crystal	case	method	remark	O 1s core-level shift (CLS) from the mean O binding energy in the pristine film [eV]
amorphous In-Ga oxide (In:Ga = 1:1)	O atom (neighbours Ga at 1.85 Å (which has 4 O), In at 2.04 Å (4 O), In at 2.14 Å (6 O); H at 2.26 Å; 2.26 Å from the defect) at interstitial H (charge -1; as H on metal; nearest metals Ga at 1.5 Å, In at 1.9 Å, In at 3.1 Å, Ga at 3.2 Å and Ga at 3.2 Å)	LAK ΔSCF on r2SCAN geometries	not checked against measurements; a learned potential made the glass; usually not the lowest form at this charge; without the cell's charged background, about 0.2 eV higher per unit of positive charge	-0.33